the aqueous HF + H3O⁺ etch step on an oxidized Ta nitride surface (cluster TaO(OH)2-NHTaO(OH)2, Ta-N bond broken) (3 extra explicit H2O, [preassociated etchant] = 1 M, via initial coordination of the entering group to the metal) was studied in ωB97M-V/SMD//B3LYP-D4 (remark: this method missed its lab check; the metal has fewer neighbors than in many solids, so may react far more easily than its film; the metal may hold too few waters; ωB97M-V's barriers on metals are below measured ones; forms with a further bridge, which can be much lower, were left out), where its continuum solvation contribution to the Gibbs energy of activation at 25 °C equals -15.0 kJ mol⁻¹, its ΔZPE‡ at 25 °C equals -5.1 kJ mol⁻¹, its thermal enthalpy part of the Gibbs energy barrier at 25 °C equals -0.1 kJ mol⁻¹ and its entropy term (-TΔS) of the free energy barrier at 25 °C equals 0.1 kJ mol⁻¹.